DFT results

We ran r2SCAN+rVV10 on Y2Mn2CoCuGe4 (space group C222, orthorhombic) and found that its formation energy is -0.61 eV per atom.
When SbAlO3 (space group Pm-3m, cubic) is calculated with SevenNet-l3i5 (machine-learned potential), the formation energy is -1.84 eV per atom.
When CaLa2Zn (space group P4/mmm, tetragonal) (biaxially strained by -1.6% in the (100) plane) is calculated with MS-PBEl, the volume is 33.2 Å³ per atom.
We ran HISS on alpha-Sc and found that its density of states within about 0.4 eV of the Fermi level is 1.438 states/eV per atom.
When LaScPd2 (space group P4/mmm) is calculated with MACE-MPA-0 (machine-learned potential), the shear modulus (Hill average) is 24.96 GPa, the Young's modulus (Hill average) is 67.09 GPa, the elastic constant C11 is 96.17 GPa, the elastic constant C12 is 53.89 GPa, the elastic constant C13 is 55.44 GPa and the elastic constant C33 is 127.8 GPa.
When RhPt2Al4 (space group R-3m, rhombohedral) is calculated with r2SCAN meta-GGA, the resistivity from phonons at 300 K (in the basal plane) is 3.709 μΩ cm, the resistivity from phonons at 300 K (along c) is 8.229 μΩ cm, the electron-phonon coupling constant λ is 0.103 and the electrons' mean free path at 300 K is 51.64 nm.
We ran vdW-DF-cx on VGa (space group Cmmm, orthorhombic) and found that its formation energy is -0.19 eV per atom.
When TiZnAl (space group Immm, orthorhombic) is calculated with r2SCAN meta-GGA, the electron-phonon coupling constant λ is 0.179 and the electrons' mean free path at 300 K is 10.97 nm.
We ran PET-OMAD-S (machine-learned potential) on Mg3SnS4 (space group P4/mmm, tetragonal) (remark: without LO-TO splitting) and found that its highest zone-center phonon frequency is 297 cm⁻¹.
We ran rSCAN on ScSeCl (space group F-43m, cubic) and found that its formation energy is -1.86 eV per atom.
When La3AlO (space group Pm-3m, cubic) is calculated with DFT (PBEsol), the volume is 24.5 Å³ per atom.
We ran r2SCAN meta-GGA on Bi2TlO4F (space group C2/m, monoclinic) and found that its calculated band gap is 1.95 eV.
When AsS2 (space group C2/m, monoclinic) is calculated with r2SCAN+D3(BJ), the calculated band gap is 1.22 eV.
When In3Al3Sb2As4 (space group P3m1, trigonal) (P = 4 GPa) is calculated with r2SCAN meta-GGA (remark: without LO-TO splitting), the highest zone-center phonon frequency is 393 cm⁻¹.
We ran DFT (PBEsol) on LiO (space group P42/mnm) and found that its static dielectric constant is 5.9.
When alpha-WO3 (space group P4/ncc, tetragonal) (+3% strain applied along the [110] axis) is calculated with DFT (PBEsol), the energy relative to the unstrained cell is 8.278 meV/atom and the uniaxial stress, positive in tension is 8.504 GPa.
When BaMg3S4 (space group P63/mmc) is calculated with HSE06 hybrid DFT, the calculated smallest direct gap is 3.030 eV.
When Au2AsPO8 (space group C2, monoclinic) is calculated with DFT-LDA, the calculated smallest direct gap is 2.059 eV.
We ran DFT (PBEsol) on InAlAsSb (space group P222_1, orthorhombic) and found that its lowest optical phonon at the zone centre (negative if imaginary) is 40.43 cm⁻¹.
When Cu7Al (space group Fm-3m, cubic) (cell parameters taken from Rh7Al) is calculated with r2SCAN meta-GGA, the lowest optical phonon at the zone centre (negative if imaginary) is 82.00 cm⁻¹.
When Hf6Nb2MoIn3 (space group Cmmm, orthorhombic) is calculated with PET-OMat-S (machine-learned potential), the bulk modulus is 111 GPa.
We ran DFT (PBEsol) on Ca2La4CoNi3 (space group Cm) (-2% biaxial strain in the (001) plane) and found that its lowest optical phonon at the zone centre (negative if imaginary) is 55.91 cm⁻¹.
When Y2O2Te (space group I4/mmm, tetragonal) (biaxially strained by -0.8% in the (110) plane) is calculated with r2SCAN meta-GGA, the volume is 19.0 Å³ per atom.
When YCuPdIn (space group F-43m, cubic) is calculated with DFT (PBEsol), the elastic constant C44 is 31.37 GPa, the Drude plasma energy (mean over directions) is 5.226 eV, the resistivity times mean free path, ρλ (mean over directions) is 10.91 10⁻¹⁶ Ω m², the Poisson's ratio (Hill average) is 0.377, the longitudinal speed of sound in a polycrystal is 4.135 km/s and the transverse speed of sound in a polycrystal is 1.841 km/s.
We ran vdW-DF3-opt1 on Rb2YGaBr6 (space group R-3, rhombohedral) (remark: doubtful) and found that its mean electron effective mass is 0.85 electron masses.
When SbAsO4 (space group I4_1md, tetragonal) (cell parameters taken from RuAsO4) is calculated with HISS, the calculated smallest direct gap is 4.254 eV.
We ran DFT (PBEsol) on Ag6InSn (space group Fm-3m) and found that its formation energy is -0.04 eV per atom.
We ran DFT-LDA on Tl2AgBiCl6 (space group Fm-3m) (remark: doubtful: it includes the strain energy of another functional's geometry) and found that its formation energy is -0.94 eV per atom.
When Ca4N4SeS (space group C2, monoclinic) is calculated with DFT (PBEsol), the bulk modulus is 54 GPa.
When Ru2PdPtO8 (space group Immm, orthorhombic) is calculated with DFT (PBEsol) (remark: doubtful: the cell and its end members may not have kept one structure), the energy of mixing from RuPdO4 and RuPtO4 in the Cmmm structure is -3.210 meV/atom.
We ran r2SCAN meta-GGA on Cd2SbI (space group I-42d, tetragonal) and found that its mean electron effective mass is 0.11 electron masses.
When rutile VO2 (space group P42/mnm) (+1.5% biaxial strain in the (110) plane, other dimensions held) is calculated with DFT (PBEsol), the density of states within about 0.2 eV of the Fermi level is 0.522 states/eV per atom, the spin polarisation near the Fermi level is 92.35 %, the largest spin moment on one atom is 0.899 μB, the energy relative to the unstrained cell is 8.508 meV/atom and the mean in-plane stress, positive in tension is 9.037 GPa.